According to PBEsol+D3(BJ), In<sub>2</sub>Ga<sub>2</sub>AlAs<sub>4</sub>P (Cm) (remark: doubtful: it includes the strain energy of another functional's geometry) has a ΔE<sub>mix</sub> vs. Cm In<sub>2</sub>Ga<sub>2</sub>AlP<sub>5</sub> and Cm In<sub>2</sub>Ga<sub>2</sub>AlAs<sub>5</sub> of 7.118 meV atom⁻¹.